Simulation summary

wurtzite cadmium(II) sulfide (No. 186), antisite S on the Cd sublattice (SCd); r²SCAN+rVV10 with HSE06 band edges; zero phonon line (electron capture at charge +1) 1.55 eV; relaxation energy (electron capture at charge +1) 0.59 eV; mean phonon energy (electron capture at charge +1) 19 meV; classical barrier to nonradiative capture (electron capture at charge +1) 0.39 eV; emission peak if radiative (electron capture at charge +1) 0.96 eV; emission width at 300 K (electron capture at charge +1) 0.42 eV
InGaAs2 (P-4m2), Fe migration by the interstitial mechanism, ordered zinc-blende, charge +1, unpaired electrons: 3; HSE06 hybrid DFT (remark: The search reached its limit of time before it had tried every likely hop, so a lower path is likelier than usual); migration barrier (within the (0 0 1) plane) 0.34 eV
BaGaN (No. 12), (20$\bar{1}$)-oriented surface, Ga termination above N and, on the other side, Ba termination above Ba; r2SCAN meta-GGA; mean surface energy 0.89 J/m²; mean tensile surface stress averaged over directions -0.1 N/m
rubidium cadmium trichloride (No. 62), Cd self-interstitial (Cd$_{i}$), optimal growth conditions for forming the defect; r²SCAN+rVV10 with HSE06 band edges (remark: further charges may be stable); formation energy with Fermi level at valence band top (charge +2) -4.29 eV; formation energy with Fermi level at valence band top (charge +1) -1.07 eV; formation energy with Fermi level at valence band top (charge 0) 1.98 eV
silver(I) sulfite (No. 14), Cd-for-Ag substitution (CdAg), Wyckoff 4e, x = 0.37, y = 0.11, z = 0.56; HSE06 hybrid DFT; transition level above valence band (+1/0) 2.37 eV; transition level below conduction band (+1/0) 1.14 eV; transition level above valence band (0/-1) 2.40 eV; transition level below conduction band (0/-1) 1.11 eV
zinc disulfide (No. 205), (110)-oriented surface, S termination above Zn (out of Zn$_2$S$_2$) and S, from the bulk band edges; HSE06 hybrid DFT; electron affinity 3.5 eV
TaON (C2/m), (110) surface, ending in O over N, from the bulk band edges; HSE06 hybrid DFT; ionization energy 7.3 eV
ZnSnP$_{14}$ (No. 62), Ge-for-P substitution (GeP), defect on 8d at 0.02, 0.58, 0.85, under the growth conditions where it forms most easily; r²SCAN with HSE06 band edges (remark: further charges may be stable); formation energy with Fermi level in mid gap 0.69 eV
HgCdS$_2$ (No. 33), Cd vacancy (VCd); r²SCAN+rVV10 with HSE06 band edges; transition level above valence band (+4/+2) 0.05 eV; transition level below conduction band (+4/+2) 1.27 eV; transition level above valence band (+2/0) 0.54 eV; transition level below conduction band (+2/0) 0.78 eV; transition level above valence band (0/-2) 0.80 eV; transition level below conduction band (0/-2) 0.52 eV
C4H6AgN3 (I-42d), excess electron self-trapped as a small polaron; r²SCAN+rVV10; trapping energy 0.65 eV; level below conduction band 2.18 eV; distortion energy 1.50 eV; hopping barrier 0.29 eV
Fe2DyGe2 (I4/mmm), (001) surface plane, top layer Ge, then 2 Fe; r2SCAN meta-GGA; work function 4.6 eV
α-quartz germanium oxide (No. 152), F hopping between interstitial positions, 1+ charge state; r2SCAN meta-GGA; migration barrier (along [0 0 1]) 0.99 eV; upper bound on the migration barrier (in all three dimensions) 1.28 eV
MnInGaF$_6$ (No. 149), (0001)-oriented surface, a half layer of In termination above 3 F; r²SCAN+U; calculated gap at face 3.48 eV
Cd$_3$ZnSe$_4$ (No. 215), neutral Cd vacancy (VCd), at the Cd-rich extreme; r²SCAN+rVV10; defect formation energy 3.7 eV
anatase (titanium(IV) oxide), pair made of a Mg-for-Ti substitution and a Nb-for-Ti substitution (MgTi–NbTi); HSE06 hybrid DFT; binding energy (positive if they attract) (Fermi level at mid-gap) 0.22 eV; binding energy (positive if they attract) (Fermi level at the conduction band's bottom) 0.22 eV; binding energy (positive if they attract) (between neutral defects) 2.53 eV
TiSn$_7$O$_{16}$ (No. 71), O vacancy (VO), crystallographic site 8l, atomic coordinates 0, 0.19, 0.12; DD-RSH-CAM (remark: further charges may be stable); transition level above valence band (+2/0) 3.58 eV; transition level below conduction band (+2/0) 0.99 eV
MgZnSeS (No. 160), Se vacancy (VSe); DD-RSH-CAM; transition level above valence band (+2/0) 2.26 eV; transition level below conduction band (+2/0) 1.61 eV; transition level above valence band (0/-1) 3.41 eV; transition level below conduction band (0/-1) 0.45 eV; transition level above valence band (-1/-2) 3.55 eV; transition level below conduction band (-1/-2) 0.31 eV
InPrO3 perovskite, antisite In on the Pr sublattice; r²SCAN with HSE06 band edges (remark: further charges may be stable); zero phonon line (hole capture at charge -2) 3.54 eV; relaxation energy (hole capture at charge -2) 0.94 eV; mean phonon energy (hole capture at charge -2) 49 meV; lower bound on the Huang Rhys factor (hole capture at charge -2) 19.0; classical barrier to nonradiative capture (hole capture at charge -2) 1.80 eV; emission peak if radiative (hole capture at charge -2) 2.60 eV
HoMgSn (No. 139), (101)-oriented surface, Mg termination above Ho; r2SCAN meta-GGA; work function 3.6 eV
CaYCuTeSe$_2$ (No. 63), F-for-Se substitution (FSe), optimal growth conditions for forming the defect; r²SCAN+rVV10 with HSE06 band edges; formation energy with Fermi level in mid gap 1.90 eV
ScSbSe$_3$ (No. 160), antisite Sb on the Se sublattice (SbSe), Wyckoff position 3a at (0, 0, 0.82), chemical potentials most favourable to the defect; r²SCAN+rVV10 with HSE06 band edges; formation energy with Fermi level in mid gap -0.24 eV
copper manganese antimonide (No. 216), (111)-oriented surface, Mn termination above Cu; r2SCAN meta-GGA; work function 3.8 eV
Cu$_2$Ga$_2$Se$_3$S (No. 5), Ni-for-Cu substitution (NiCu); r²SCAN with HSE06 band edges; zero phonon line (electron capture at charge +1) 0.85 eV; relaxation energy (electron capture at charge +1) 0.11 eV; emission peak if radiative (electron capture at charge +1) 0.74 eV; emission width at 300 K (electron capture at charge +1) 0.18 eV
m-hafnium dioxide, hafnium–oxygen divacancy (VHf–VO); HSE06 hybrid DFT (remark: the host may rearrange around v_Hf–v_O(0)); metastable transition level above valence band (0/-1) 1.86 eV; metastable transition level below conduction band (0/-1) 3.83 eV